Computed values

Q: What does RPBE give for a gold dopant on a titanium site in B1 titanium monocarbide (remark: not checked against measurements)?
A: The principal value of the isotropic elastic dipole tensor, P (positive = expansive) is 5.5 eV.

Q: What does ωB97M-V/SMD//B3LYP-D4 give for aqueous-phase H3PO4 attack cleaving the B–O linkage of a BF2-OSi(OH)3 cluster representing borosilicate glass (3 further explicit waters, etchant at 1 mol/L, an alternative to the lowest path found, associative path) (remark: this method missed its lab check; rough, as a constrained structure stands in for a saddle)?
A: The effective activation Gibbs energy at 25 °C (maximum rise above the lowest preceding minimum, reactants included) is 77.6 kJ mol⁻¹.

Q: What does r2SCAN+rVV10 give for a Cl atom (bonded to Si; Cl-Si 2.28 Å; one of 2 alike) of intact adsorbed Si2Cl6 on β-Si3N4 (0001) facet functionalized with NH2 at 6.0/nm² and NH at 6.0/nm² (coverage 0.67 per nm²)?
A: The z coordinate relative to the highest non-hydrogen atom of the slab without adsorbate is 1.7 Å.

Task: estimate the RPBE//rev-vdW-DF2 result for Ta(HF)N(ads) on nitrogen-terminated ε-TaN(10-11) (remark: the same calculation in rev-vdW-DF2 missed its lab check; some starts fell apart, so it may be short-lived).
Answer: reaction energy to form it from solid tantalum and gaseous HF, NH3 and H2 0.50 eV